PET-OMat-S (machine-learned potential) predicts that Cd1 Mg1 Te3 Zn1 [No. 156] has a volume per atom of 33.4 Å³/atom.
PBE predicts that Al6 As2 P1 Sb3 [No. 25] has a volume per atom of 26.1 Å³/atom.